DFT results

1. Cu(111) (clean) vs. a-SiO2 (4.1 OH nm⁻²), initial uptake of MoOCl4 with no inhibitor, P_prec = 10 Pa: transition-state theory on rev-vdW-DF2//r2SCAN+rVV10 (no better than guessing on published processes) (remark: this method missed its lab check on sticking probabilities; first steps on ideal surfaces, not a film's selectivity; one patch of a glass that a learned potential made; the limits are for a further step that takes 1 s or no time; the slab has a lower form; this approach missed its lab check on selectivity; uptake on Cu(111) may be too high) lower limit of log10 of the uptake rate on Cu(111) over that on SiO2 (550 °C) -0.3, upper limit of log10 of the uptake rate on Cu(111) over that on SiO2 (550 °C) 3.2